Simulation summary

According to vdW-DF2, tetragonal Ga2SiS (space group I-42d) has a me* of 0.05 m_0.